At the RPBE level, an In dangling bond (backed by two P and one O) near the interface of Al2O3 on In-terminated InP(001) (0.4 Å into the InP from interface 2, the lower cation-terminated (001) face of InP against Al2O3, total charge 0, reaction: In• + NH3 → In-NH2 + H) (remark: one path at one site in one model; the released atom ends up bonded, not free; not checked against measurements) shows an apparent activation energy relative to the separated neutral dangling bond and gas-phase NH3 of 2.07 eV and a final-state energy on the reaction path, measured from the unreacted neutral dangling bond and isolated NH3 of 1.33 eV.
According to HISS, an As dangling bond (backed by two Ga) near the interface of Al2O3 on As-terminated GaAs(001) (0.7 Å into the GaAs from interface 1, the upper As-terminated (001) face of GaAs against Al2O3, total charge 0, reaction: among the atoms of As• + NH3, a step that breaks As-As, Al-N and N-H and forms As-N, As-H and Al-N) (remark: one path at one site in one model; a more direct path may be much lower; the dangling bond's spin starts on another atom; more than one step, with one saddle converged; not checked against measurements) has an apparent activation energy relative to the separated neutral dangling bond and gas-phase NH3 of 2.45 eV.
At the r2SCAN+rVV10 level, a Ge dangling bond (backed by two Ge and one Si) near the interface of SiO2 on relaxed Si0.25Ge0.75(001) (0.5 Å into the Si0.25Ge0.75 from interface 2, total charge 0, reaction: Ge• + NH3 → Ge-NH2 + H) (remark: one path at one site in one model; the bonds that change differ from those named; the released atom ends up bonded, not free; not checked against measurements) shows an apparent activation energy relative to the separated neutral dangling bond and gas-phase NH3 of 0.60 eV and a final-state energy on the reaction path, measured from the unreacted neutral dangling bond and isolated NH3 of 0.21 eV.